{"formula": "Ru(0001) (clean surface)", "case": "full inhibitor layer of acetylacetone (enol) (bound by Hacac → C5H7O2* + ½ H2), lateral cell area 1.57 nm², 2.5 molecules per square nanometre", "xc": "optB88-vdW//r2SCAN+rVV10", "remark": "r2SCAN+rVV10 missed its lab check on layers' densities and losses", "mean ΔE_rxn per molecule [eV]": -1.49, "energy change on re-adsorption of the most loosely bound inhibitor molecule [eV]": -0.92}
{"formula": "tetragonal (P42/nmc) HfO2 with Mn on 3.12% of the cation sites and compensating vacancies on 1.56% of the O sites", "case": "stress-free, one quasi-random Hf31MnO63 cell", "xc": "r2SCAN+rVV10", "remark": "the cell is held, and may deform if free", "average dynamical charge of Mn, Born (transverse) [e]": 2.50, "average dynamical charge of Hf, Born (transverse) [e]": 5.23, "average dynamical charge of O, Born (transverse) [e]": -2.61}
{"formula": "interstitial O at the asymmetric 61.9° grain boundary (1 -5 5)/(-7 -1 1) (Σ17) in bcc Mo", "case": "site ranked 19 of 60 from the most stable by a learned potential, 0.71 solute atoms per nm²", "xc": "r2SCAN", "min. O-Mo interatomic distance, d_min [Å]": 2.02, "net atomic charge of the O solute from Bader analysis [e]": -1.24, "Voronoi volume of the O solute [Å^3]": 11.1}
{"formula": "HCN/Ir(111) adsorption system", "xc": "optB88-vdW//rev-vdW-DF2", "remark": "the same calculation in rev-vdW-DF2 missed its lab check", "E_ads (negative if bound) [eV]": -1.27, "E_form (ref. CH4(g), NH3(g), H2(g)) [eV]": 1.82}
{"formula": "near-interface regular oxygen atom, a-HfO2 on a-In2O3", "case": "6.5 Å into the amorphous In2O3 from interface 1, total charge +1, reaction: O-H → H on another O, sought towards the channel's middle", "xc": "HSE06", "remark": "one path at one site in one model; the reactants have a lower arrangement; not checked against measurements", "forward energy barrier [eV]": 0.54}
{"formula": "fcc Rh(111) under a monolayer of hexagonal BN", "case": "surface area per cell: 100 Å²", "xc": "LAK + Boltzmann transport", "remark": "the same calculation in r2SCAN missed its lab check", "drift-momentum loss fraction 1 − p on electron scattering (specular = 0)": 0.670, "Δρ·d per surface, thick-film limit [μΩ cm nm]": 3.47}
{"formula": "polar orthorhombic HfO2", "sg": "Pca21", "case": "(H_i + Si_Hf) complex, charge state +1, C1 symmetry", "xc": "PBEsol at r2SCAN's lattice", "d(H–O) at the defect [Å]": 1.003, "H...O separation between the hydrogen of the defect and the closest acceptor it points towards [Å]": 1.713, "average distance between the defect Si atom and 5 neighboring O atoms [Å]": 1.829}
{"formula": "loss of Cl⁻ from CH2ClI on gas-phase electron attachment to leave neutral CH2I", "xc": "CCSD(T)//ωB97X-D3(BJ)", "remark": "not checked against measurements", "0 K thermochemical limit for the reaction [eV]": -0.21}
{"formula": "diamond-cubic Ge", "case": "Cl_Ge", "xc": "DD-RSH-CAM", "remark": "this method missed its lab check", "highest stable charge state [e]": 1, "minimum stable charge state [e]": -1}
{"formula": "diamond cubic Si", "sg": "Fd-3m", "case": "Nb_Si, net magnetization 0 μB (q = +1), 1 μB (q = 0)", "xc": "DD-r2SCAN", "remark": "one vibration describes it poorly; such barriers missed their lab check, and real ones can be far lower", "classical thermal barrier for hole capture from the 1D configuration-coordinate model, starting charge state 0 [eV]": 1.15, "activation barrier for capture of a hole at charge 0, Marcus model [eV]": 0.00}
{"formula": "Fd-3m Ge with [Sb_Ge] = 1.4×10²¹ cm⁻³ (3.12% of lattice sites)", "case": "neutral dopants in a periodic supercell, undoped r2SCAN lattice parameters, without SOC, CBM taken at L", "xc": "TASK on r2SCAN geometries", "remark": "not checked against measurements", "penetration of the Fermi level into the rigid conduction band of the undoped host filled with as many electrons [eV]": 0.564, "density of states at the Fermi energy for a rigid-band model of the pristine host with equal electron density [per eV per cm³]": 6.5e+21}
{"formula": "Al0.25Ga0.75N with Si3N4 films on its polar faces", "case": "N atom (bonded to 3 Si at 1.71 to 1.83 Å; 6.3 Å from the defect's centre; 5.7 Å into the amorphous Si3N4 from the interface at the metal face (0001) of Al0.25Ga0.75N) at interstitial H (charge +1; 1.5 Å into the amorphous Si3N4 from the interface at the metal face (0001) of Al0.25Ga0.75N) in a stack", "xc": "PBEsol ΔSCF on HSE06 geometries", "remark": "atoms' shifts narrowly missed their lab check; one small model of the interface; includes this model's interface dipole", "ΔBE(N 1s) vs. the interior average of defect-free Al0.25Ga0.75N [eV]": 0.39, "N 1s ΔBE (initial-state part, ref. mean BE inside Al0.25Ga0.75N without the defect) [eV]": -0.15, "N 1s core-level shift due to final-state screening, measured from the interior average of the Al0.25Ga0.75N with the defect absent [eV]": 0.54}